First-principles data

D022 Al3Ti ((001) top surface, current in that plane and perpendicular to [100], single crystal with fully diffuse surfaces, D022 structure) was studied in r2SCAN + a Boltzmann size-effect model (remark: not checked against measurements; its bulk resistivity comes from a calculation that missed its lab check), where its electrical resistivity as a 5 nm thin film at 295 K equals 19.8 μΩ cm, its electrical resistivity as a 10 nm thin film at 295 K equals 14.8 μΩ cm and its electrical resistivity as a 20 nm thin film at 295 K equals 11.9 μΩ cm.